crystal & symmetry & case & functional & remark & substitution energy E_sub [eV] \\
\hline
ordered Mg0.5Hg0.5SnP2 & I-4, no. 82 & As on the P site, 1/16 substitution & PET-MAD-S 1.6 (machine-learned potential) & - & 0.00 \\
BaNiRuGe2 & I-4m2, no. 119 & Mn on the Ru site, 1/5 substitution & r2SCAN-L & doubtful: it includes the strain energy of another functional's geometry & 0.94 \\
cubic Laves phase TiCo2 & - & Ge on the Ti site, 1/8 substitution & WC & doubtful: it includes the strain energy of another functional's geometry & 1.44 \\
HfSn3S7Te & P3m1, no. 156 & In on the Hf site, 1/4 substitution & r2SCAN+D3(BJ) & - & 4.37 \\
YPd6Sb4 & P-6m2, no. 187 & Bi on the Sb site (6-fold site), 1/12 substitution & PET-MAD-S 1.6 (machine-learned potential) & - & 0.67 \\
ordered In0.75Al0.25P0.5Sb0.5 & P1, no. 1 & Ga on the Al site (next to 3 P and 1 Sb), 1/4 substitution & MACE-MPA-0 (machine-learned potential) & - & 0.30 \\
FeGe2 & I4/mcm & Sb substituting for Ge, 1 in 16 & r2SCAN+rVV10 & - & 0.48 \\
MgLaZn2In & I-4m2 & Pb substituting for In, 1 in 5 & MACE-MPA-0 (machine-learned potential) & - & 0.21 \\
Cu4Sn3Bi & Pmm2, no. 25 & Cd on the Bi site, 1/4 substitution & r2SCAN+SOC & doubtful: it includes the strain energy of another functional's geometry & -0.29 \\
SrRuRhP2 & I-4m2, no. 119 & Zr on the Sr site, 1/5 substitution & hybrid DFT (HSE06) & doubtful: it includes the strain energy of another functional's geometry & 2.24 \\
Pd2AsTe & P21/c & Sn substituting for As, 1 in 8 & BEEF-vdW & doubtful: it includes the strain energy of another functional's geometry & -0.43 \\
ferroelectric LiTaO3 & R3c, no. 161 & As on the Li site, 1/8 substitution & DFT (LDA) & - & 5.93 \\
ordered InP0.4As0.6 & F222, no. 22 & S on the As site (site 2 of 2), 1/9 substitution & DFT-PBEsol & - & -0.02 \\
FeCo6Ge & P-6m2, no. 187 & Ni on the Co site (site 1 of 2), 1/18 substitution & MACE-MPA-0 (machine-learned potential) & - & -0.10 \\
Pd9Al2Bi & P4/mmm, no. 123 & Cd on the Bi site, 1/4 substitution & DFT (r2SCAN) & - & -0.51 \\
Mg3HfAu4 & P4/mmm & Li substituting for Mg (site 1 of 2), 1 in 12 & r2SCAN+rVV10 & - & 0.19 \\
ordered Cd0.75Zn0.25S & R3m, no. 160 & Hg on the Zn site, 1/4 substitution & DFT (r2SCAN) & - & 1.28 \\
K2NaRhH6 & P-3m1, no. 164 & Ba on the K site, 1/12 substitution & hybrid DFT (HSE06) & doubtful: it includes the strain energy of another functional's geometry & 0.11 \\
HfCu8In3 & Cm & Sn substituting for In (next to 12 Cu, 3 Hf and 1 In), 1 in 9 & hybrid DFT (HSE06) & - & 0.35 \\
CdAs2 & I4122, no. 98 & In on the As site, 1/16 substitution & DFT (r2SCAN) & - & 1.67 \\
Ru2GaB & C2/c & Cu substituting for Ru, 1 in 12 & DFT-PBEsol & - & 1.17 \\
titanite-type CaGe2O5 & C2/c & Si substituting for Ge (6-fold site), 1 in 8 & DFT (r2SCAN) & - & -2.89 \\
geikielite (MgTiO3) & R-3, no. 148 & Sr on the Mg site, 1/14 substitution & DFT-PBEsol & doubtful: two programs disagree under PBEsol & 0.43 \\
YScPt2 & Fm-3m, no. 225 & Mn on the Sc site, 1/8 substitution & DFT (r2SCAN) & - & 1.22 \\